Computed values

GFN1-xTB (tight binding) run on Ga4PAs2Sb (Amm2) finished: elastic-constant Debye temperature T_D = 277.2 K